Simulation summary

Calculations on a metal with a share of the trapped electrons at interstitial H (charge -1; with two electrons trapped on metals) in amorphous ternary oxide containing gallium and zinc in a mole ratio of 2 to 1 with HSE06 on r2SCAN geometries (remark: such values missed their lab check; a learned potential made the glass; some sites may ionize in a larger cell; some sites aren't minima in HSE06; most sites include a lasting rearrangement of the glass) yield a mean absolute ⁶⁷Zn quadrupolar coupling constant C_Q over 21 sites where that atom is Zn of 24.6 MHz, a ⁶⁷Zn C_Q magnitude (min of 21 Zn sites) of 12.0 MHz, a greatest magnitude of C_Q = e²qQ/h for ⁶⁷Zn among 21 sites where the species is Zn of 45.4 MHz, a 1σ spread in the magnitude of C_Q(⁶⁷Zn) across 21 Zn sites of 10.2 MHz, a size of the quadrupole coupling C_Q of ⁶⁷Zn, mean over the 3 sites where it's bonded to 2 O of 38.8 MHz and a size of the quadrupole coupling C_Q of ⁶⁷Zn, mean over the 18 sites where it's bonded to 3 O of 22.2 MHz.
With LAK on r2SCAN geometries, we obtain for the nearest metal to an H on metal at interstitial H (charge -1) in a-InGaZnO (In:Ga:Zn = 3:1:2) (remark: such values missed their lab check; a learned potential made the glass; some sites aren't minima in HSE06; some sites include a lasting rearrangement of the glass; most sites probably have a lower form) a mean absolute ⁶⁷Zn quadrupolar coupling constant C_Q over 13 sites where that atom is Zn of 15.2 MHz, a ⁶⁷Zn C_Q magnitude (min of 13 Zn sites) of 10.3 MHz, a greatest magnitude of C_Q = e²qQ/h for ⁶⁷Zn among 13 sites where the species is Zn of 24.6 MHz, a 1σ spread in the magnitude of C_Q(⁶⁷Zn) across 13 Zn sites of 4.8 MHz, a site-averaged ⁶⁷Zn quadrupolar coupling magnitude abs(C_Q) over 6 sites bonded to 3 O and 1 H of 16.0 MHz and a site-averaged ⁶⁷Zn quadrupolar coupling magnitude abs(C_Q) over 7 sites bonded to 4 O and 1 H of 14.6 MHz.